NiCo<sub>2</sub>Si<sub>3</sub>P<sub>6</sub> (C2), at 8 GPa / DFT (PBEsol) / V/N 15.1 Å³ per atom
NbSi<sub>3</sub>C<sub>4</sub> (R3m) / DFT (r2SCAN) / calculated band gap E<sub>g</sub> 0.00 eV
CuLaGe<sub>3</sub> (I4mm) / r2SCAN+rVV10 / electronic DOS in a window of about ±0.2 eV centered on the Fermi energy 0.322 states/eV per atom
Ca2SeTe (R3m) / hybrid DFT (HSE06) / calculated smallest valence-to-conduction band gap at the same k-point 3.125 eV
Ba<sub>2</sub>CoI<sub>6</sub> (C2/m) / PBEsol+SOC / largest atomic spin magnetic moment 2.316 μB / largest magnitude of the atomic orbital moment μ<sub>L</sub> 0.232 μB
Al<sub>4</sub>Zr<sub>3</sub>Hf (Cm) / DFT (PBEsol) / lowest zone-center optical phonon frequency (negative if imaginary) 42.91 cm-1
antimony selenobromide (R3m) / r2SCAN+D3(BJ) / V/N 30.2 Å³ per atom
magnesium zirconate (R3c) / PET-OMAD-S (machine-learned potential) / G<sub>H</sub> 81.80 GPa / E<sub>Hill</sub> 208.4 GPa / elastic stiffness c11 280.8 GPa / elastic stiffness c12 122.6 GPa / elastic stiffness c13 92.49 GPa / elastic stiffness c33 223.0 GPa